First-principles data

transition-state theory on rev-vdW-DF2//r2SCAN+rVV10 (no better than guessing on published processes) run on bare Ru(0001) vs. a-Al2O3 (7.2 OH/nm²), initial uptake of tricarbonyl(trimethylenemethane)ruthenium after the inhibitor 3-hexyne (100 Pa; a layer with a one-molecule gap in each cell wherever it stays), partial pressure of the precursor: 10 Pa (remark: this method missed its lab check on sticking probabilities; first steps on ideal surfaces, not a film's selectivity; one patch of a glass that a learned potential made; the limits are for a further step that takes 1 s or no time; the slab has a lower form; this approach missed its lab check on selectivity; uptake on Ru(0001) is rough) finished: lower limit of log10 of the uptake-rate ratio Ru(0001)/Al2O3 at 150 °C = -5.8, lower limit of log10 of the uptake-rate ratio Ru(0001)/Al2O3 at 250 °C = -4.6, lower limit of log10 of the uptake-rate ratio Ru(0001)/Al2O3 at 350 °C = -3.8, orders of magnitude by which uptake on Ru(0001) is faster than on Al2O3 at 150 °C, upper limit = -2.0, orders of magnitude by which uptake on Ru(0001) is faster than on Al2O3 at 250 °C, upper limit = -1.5, orders of magnitude by which uptake on Ru(0001) is faster than on Al2O3 at 350 °C, upper limit = -0.3